Computed values

## KSbS2 in C2/c
PET-OMAD-S (machine-learned potential) results
formation energy: -0.75 eV per atom

## Fe2CoPd in Pmma
PET-OMat-S (machine-learned potential) results
formation energy: -0.03 eV per atom

## HfZr2S6 in P-3m1
DFT (PBEsol) results
formation energy: -1.39 eV per atom

## Al5P2As3 in Imm2
PET-OMat-S (machine-learned potential) results
formation energy: -0.54 eV per atom

## Y2ScAl3N6 in C2/m
r²SCAN+rVV10 results
formation energy: -1.60 eV per atom

## HgZn7Te8 in Pm
PET-OMat-S (machine-learned potential) results
formation energy: -0.43 eV per atom

## SnGeSi14 in Amm2
DFT (r2SCAN) results
remark: doubtful: it includes the strain energy of another functional's geometry
formation energy: 0.05 eV per atom

## In5P3Sb2 in Cm
DFT (r2SCAN) results
formation energy: -0.28 eV per atom

## GaF3 in R-3c
DFT (PBE) results
formation energy: -2.57 eV per atom
measured: formation enthalpy = -1163 kJ/mol (298 K)

## Pd2Pt2Br7Cl, two-dimensional crystal
DFT (PBEsol) results
formation energy: -0.39 eV per atom

## InAl3N4 in P3m1
DFT (PBE) results
remark: doubtful: it includes the strain energy of another functional's geometry
formation energy: -0.94 eV per atom

## GaTaTe4 in P2/m
PBE+rVV10L results
remark: doubtful: it includes the strain energy of another functional's geometry
formation energy: -0.18 eV per atom

## SnBiSbTe4 in R3m, two-dimensional crystal, 1 layer
PET-MAD-S 1.6 (machine-learned potential) results
remark: doubtful: it includes the strain energy of another functional's geometry
formation energy: -0.22 eV per atom

## NiAs-type SnCu in P63/mmc
DFT (LDA) results
formation energy: 0.02 eV per atom

## Al2In2PAs2Sb in Pmm2
MACE-MPA-0 (machine-learned potential) results
formation energy: -0.30 eV per atom

## Pb5Se4Te in R-3m
PET-OMat-S (machine-learned potential) results
formation energy: -0.53 eV per atom